Calculated properties

DFT-PBEsol predicts that the (331) surface of Pt (Fm-3m) (unreconstructed, vicinal to (111)) (remark: not checked against measurements) has an electron work function of 5.45 eV. As measured, it has a work function of 5.12 eV (single crystal, (331) face, field emission).

rev-vdW-DF2 gives the reaction Ni(Cp)* → Ni* + (Cp)* on Al-terminated NiAl(100) (remark: this method puts whole depositions too far uphill) a ΔE$_{rxn}$ (species adsorbed separately) of -0.01 eV.

DFT-HSE06 predicts that N on O's site next to Ti on Zr's site in monoclinic ZrO2 (P21/c) (charge 0, spin 1/2, on the O site with 3 Zr at a mean 2.09 Å, about C1 symmetry, nucleus: O with 1 Ti at 1.86 Å and 2 Zr at 2.15 to 2.22 Å, 2.66 Å from the atom with the most spin) (remark: this charge is never the stable one) has a PAW-sphere p spin population of the atom of 0.048 electrons.

r2SCAN+rVV10 gives an orthorhombic (Pca2_1) Hf$_{0.5}$Zr$_{0.5}$O$_{2}$(111) ferroelectric capacitor with Ru(0001) electrodes at zero bias (6 cation planes thick, ordered alloy, hcp Ru strained to fit the film, abrupt single-domain model, polarization counted from cubic fluorite, with Mg in place of all the outermost cations and 1 O removed for each outermost cation at its top interface, polarized toward the top interface, planes counted from the interface that the polarization points away from) (remark: not checked against measurements) a Bader charge averaged over the cations in cation plane 1 of 2.58 e, a Bader charge averaged over the cations in cation plane 2 of 2.68 e, a Bader charge averaged over the cations in cation plane 3 of 2.68 e, a Bader charge averaged over the cations in cation plane 4 of 2.67 e, a Bader charge averaged over the cations in cation plane 5 of 2.65 e and a Bader charge averaged over the cations in cation plane 6 of 1.70 e.

RPBE//rev-vdW-DF2 predicts that CH$_{2}$* on CH$_{3}$-precovered Ru(10$\bar{1}$5), 7.4 CH$_{3}$ nm⁻² (1.35 nm² cell) (remark: the same calculation in rev-vdW-DF2 missed its lab check on clean surfaces) has an E$_{form}$ using CH$_{4}$ gas and H$_{2}$ gas as references of 1.65 eV and a weakening of adsorption relative to the clean surface (positive if weaker) of 0.80 eV.

LAK on r2SCAN geometries gives a Ga atom (bonded to 4 O; 3.57 Å from the defect) at an O vacancy (charge 0; the missing O was bonded to 2 In and 2 Ga; nearest metals Ga at 1.0 Å, Ga at 2.2 Å, In at 2.2 Å, In at 2.8 Å and Ga at 3.2 Å) in amorphous indium gallium oxide with an atomic In:Ga ratio of 1:5 (remark: such values missed their lab check; a learned potential made the glass) a ⁷¹Ga quadrupolar coupling constant C_Q of 20.8 MHz.

r2SCAN+rVV10//rev-vdW-DF2 predicts that the sublimation 1/2 Ti2(dmap)2(OiPr)6(s) → TiC14H33NO4(g) (molecular crystal, space group P-1, 2 formula units per primitive cell, hypothetical packing copied from the Zr analogue, an ordered model of a disordered crystal) (remark: the same calculation in rev-vdW-DF2 missed its lab check on differences between like compounds; the molecule's bonding changes as it leaves the crystal) has a ΔE$_{sub}$ (static, no vibrations) of 106.9 kJ mol⁻¹ and a sublimation enthalpy at 298 K, estimated as the static lattice energy magnitude minus 2RT of 101.9 kJ mol⁻¹.

r2SCAN on HSE06 geometries predicts that F on O's site next to Ti on Mg's site in MgO (Fm-3m) (charge +1, spin 1, about C4v symmetry, nucleus: O with 5 Mg at 2.09 to 2.14 Å and 1 Ti at 2.13 Å, 2.13 Å from the atom with the most spin, mean of 4 alike) (remark: in a test radical the isotropic part was over 25% off the all-electron value) has a ¹⁷O Fermi contact term of -0.97 MHz and an electron–nuclear dipolar coupling constant T for ¹⁷O (A∥ = A$_{iso}$ + 2T) of -2.24 MHz.

optB88-vdW on rev-vdW-DF2 geometries gives an ordered monolayer of the thiol C6HF5S (R-SH → RS* + H*, R = pentafluorophenyl, H* on a surface anion) on bare (101)-oriented anatase TiO$_{2}$ substrate (3.45 molecules per nm², 2 per cell) (remark: this kind of calculation missed its lab check; such changes were mostly too negative) a change in work function after coating, taken as the vacuum-level step with band bending neglected of 0.82 eV.

r2SCAN+rVV10 gives the reaction Ge-Se + HCl → Ge-Cl + H-Se of one molecule with one Ge-Se bond in GeSe$_{2}$ with an amorphous structure (at one 2.36 Å bond picked as typical, with the attacked Ge bonded to 4 Se, and the leaving Se to 2 Ge at an angle of 102° to the bond) (remark: barely checked against measurements; a learned potential made the glass; probably about 0.2 eV too low, to judge by coupled cluster on molecules) an E(TS) − E(free molecule) − E(empty glass) of 1.09 eV and an energy barrier relative to the most stable pre-reaction complex at the bond of 0.65 eV.

rev-vdW-DF2//r2SCAN+rVV10 predicts that the reaction O-V(NMe2)3* → O-V(NMe2)(NMeCH2)* + HNMe2 (hydrogen transfer between ligands; following O-H* + V(NMe2)4 → O-V(NMe2)3* + HNMe2; the grafted V is bonded to one O of the surface) on low-cristobalite SiO$_{2}$(101) with 4.9 single silanol groups per square nanometre (1.63 nm² cell) (remark: not checked against measurements; the reference surface isn't in its lowest form) has a ΔE$_{des}$ of the gaseous product of 0.92 eV.

DFT-r2SCAN gives ZrO$_{2}$ (polar orthorhombic Pca2₁) doped with Ga on 6.25% of the cation sublattice and charge-balanced by vacancies on 1.56% of O sites ((001) film at 0% biaxial strain, one quasi-random Zr30Ga2O63 cell, uniform polarization reversal with the polar and spacer layers swapping roles) (remark: the same calculation in r2SCAN+rVV10 missed its lab check; real films switch at far lower fields) an intrinsic coercive field from the maximum slope of the switching path, forward of 4.1 MV/cm and an E$_{c}$ (intrinsic, max. path slope, backward) of 2.7 MV/cm.

DFT-r2SCAN gives an O vacancy with added H and OH near the interface of SiO2 on Si0.5Ge0.5(001) strained to Si (0.3 Å into the Si0.5Ge0.5 from interface 1) (remark: one site in one model; this method missed its lab check) an oxygen-hydrogen bond length, charge state 0 of 0.967 Å, a harmonic O-H stretch frequency at charge 0 of 3730 cm⁻¹, an anharmonic O-H stretch vibration wavenumber, q = 0 of 3546 cm⁻¹, a harmonic O-D bond-stretching wavenumber, charge state q = 0 of 2716 cm⁻¹ and an anharmonic ν(O-D), q = 0 of 2617 cm⁻¹.

PBEsol on HSE06 geometries gives an O vacancy (charge 0; 0.9 Å into the amorphous InGaZnO4 from the interface; nearest its centre are Ga at 1.5 Å, Ga at 1.8 Å and O at 2.2 Å) in a stack of amorphous InGaZnO$_{4}$ capped with amorphous HfO$_{2}$ (remark: atoms' shifts narrowly missed their lab check; one small model of the interface) a defect-induced Ga 2p BE shift in the initial-state approximation (one atom, 1.5 Å from the defect center) of 0.45 eV, a defect-induced Ga 2p BE shift in the initial-state approximation (one atom, 1.8 Å from the defect center) of 0.29 eV, a defect-induced O 1s BE shift in the initial-state approximation (one atom, 2.2 Å from the defect center) of -0.20 eV, a defect-induced Hf 4f BE shift in the initial-state approximation (one atom, 2.3 Å from the defect center) of -0.03 eV, a defect-induced O 1s BE shift in the initial-state approximation (one atom, 2.4 Å from the defect center) of 0.16 eV and a defect-induced Ga 2p BE shift in the initial-state approximation (one atom, 2.4 Å from the defect center) of 0.10 eV.

r2SCAN+rVV10 gives a 5-layer stack of InSe in AbbA BccB CaaC AbbA CaaC stacking (sites lettered from the bottom, anions in capitals) (remark: not checked against measurements) an E$_{b}$ per interface of 14.89 meV/Å², a Δφ (electrostatic potential in vacuum, above minus below) of -0.8 mV and a 2D polarization P$_{z}$ (+z upward, normal to the layers) of -0.007 pC/m.

DFT-HSE06 predicts that Si DB with Si_2O backbonding near the HfO$_{2}$/Si(001) interface (0.6 Å into the Si from interface 2, the lower (001) face of Si against HfO2, total charge 0, reaction: among the atoms of Si-F + H2O, a step that breaks Si-F, Hf-O, O-Hf, Hf-O and O-H and forms Si-O, O-Hf, O-H, Hf-F and Hf-O) (remark: one path at one site in one model; an end point may not be fully relaxed; the path dips below its end; the products have a lower arrangement; not checked against measurements) has a FS energy vs. lone neutral passivated center and H$_{2}$O(g) of 0.56 eV.